We ran r2SCAN meta-GGA on Cs2Rb2HFBr2 [P2/m] (remark: doubtful: the cell and its end members may not have kept one structure) and found that its mixing enthalpy with respect to P2/m Rb4HFBr2 and P2/m Cs4HFBr2 is 15.29 meV/atom.